Calculated properties

1. Fe9GaGe2 [P4/mmm]: DFT-r2SCAN magnetic moment per atom 1.89 μ_B/atom
2. CeTh2C6 [C2/c]: DFT-r2SCAN (remark: the magnetic order is undecided) largest atomic magnetic moment 0.44 μB, volume magnetization μ_0M 0.05 T, absolute DOS spin polarization at E_F 25 %, E(lowest non-FM order) − E(FM) 1 meV per magnetic atom
3. V3AsN [Cmcm]: DFT-r2SCAN shear elastic modulus 80 GPa, elastic modulus (E) 205 GPa
4. potarite (PdHg), pH: 14: DFT-r2SCAN OH adsorption potential (r2SCAN) 0.95 V, OH electrosorption valency γ (r²SCAN meta-GGA) -1.0
5. Ac3Sc2AsS6 [No. 36]: r2SCAN+rVV10 calculated density 5.55 g cm⁻³, E_hull (compound itself excluded from the hull) 101 meV per atom, cohesion energy 5.71 eV per atom
6. CsScZr2N4 [No. 166]: DFT-r2SCAN shear elastic modulus 84 GPa, elastic modulus (E) 212 GPa
7. La2Hf2O7 pyrochlore: DFT-r2SCAN calculated density 7.94 g cm⁻³, E_hull (compound itself excluded from the hull) -69 meV per atom, cohesion energy 7.54 eV per atom [observed: density 7.84 g/cm³ (pyrochlore)]
8. ScNiSi [No. 62]: DFT-r2SCAN magnetic moment per atom 0.00 μ_B/atom
9. Zn8(NH2)3(OH)2F11 [No. 6]: DFT-HSE06 volume 11.4 Å3/atom
10. BaSrAl2Si2N6 [No. 26]: DFT-HSE06 E_form -1.27 eV per atom
11. SrCN2 [No. 194]: DFT-HSE06 calculated smallest direct gap 4.36 eV, calculated band gap including spin-orbit coupling 4.35 eV
12. Sc7IrBr12 [No. 148]: r2SCAN+rVV10 magnetic moment per atom 0.00 μ_B/atom
13. LiMgCu4 [No. 216]: DFT-PBEsol calculated density 5.84 g cm⁻³, N(E_F) 0.35 per eV per atom
14. Li5Be4Mo8Si12N32 [No. 12]: r2SCAN+rVV10 magnetic moment per atom 0.00 μ_B/atom
15. La10Mg5Ga2Ge3O29 [No. 1]: PET-MAD corrected by r2SCAN+U, by classical dynamics E_a for O diffusion (2% O-site vacancies, DFT-corrected MLIP-MD) 0.57 eV, log₁₀ D*(O) (value or upper bound, 1200 K, 2% O vacancies, MD with a DFT-corrected MLIP) -6.09 cm²/s, log₁₀ of the 1200 K O ionic conductivity σ (O vacancy fraction 2%, may be an upper limit) -0.51 log₁₀ of S/cm
16. YPd6O8 [No. 225]: DFT-r2SCAN calculated density 6.44 g cm⁻³, E_hull (compound itself excluded from the hull) 12 meV per atom, cohesion energy 4.57 eV per atom, N(E_F) 0.63 per eV per atom
17. CsHf2Te3 [P-6m2]: DFT-r2SCAN volume 32.6 Å3/atom
18. (001) K4Nb6O13 surface [No. 139]: DFT-r2SCAN surface energy 0.21 J m-2
19. Ti5Os2O2 [No. 123]: DFT-r2SCAN calculated VBM–CBM gap 0.00 eV
20. ternary skutterudite Rh2Ge3Se3 [No. 148]: DFT-r2SCAN shear elastic modulus 68 GPa, elastic modulus (E) 169 GPa
21. V2W3O14 [No. 1]: r2SCAN+D4 E_form -2.36 eV per atom
22. Ba3Ga2O6 [No. 139]: DFT-r2SCAN bulk modulus 107 GPa
23. Ba5Ta6O18 [No. 123]: DFT-r2SCAN bulk modulus 200 GPa
24. Sc8C4S2IBr [No. 25]: DFT-r2SCAN bulk modulus 103 GPa
25. La4CuGaAs2F2 [No. 194]: DFT-r2SCAN magnetic moment per atom 0.00 μ_B/atom
26. (001) Nb2Ni5Pd surface [No. 11], treated as non-magnetic: DFT-r2SCAN work function Φ 4.86 eV
27. CsPrRu4SiAs3 [P4mm]: DFT-r2SCAN bulk modulus 71 GPa
28. Ti5Fe2Ru8Sn2Si3 [No. 166]: r2SCAN+rVV10 volume 13.6 Å3/atom
29. Cs2AgInCl6 double perovskite [Fm-3m]: r2SCAN+rVV10 calculated VBM–CBM gap 1.54 eV
30. (3-2-12) Y6Pt7Cu surface [No. 148]: DFT-r2SCAN work function Φ 3.48 eV
31. CsHfZrTi4GaSi9Te2 [No. 25]: r2SCAN+rVV10 E_form -0.68 eV per atom
32. K5Pb3CuI12 [No. 6]: HSEsol volume 48.0 Å3/atom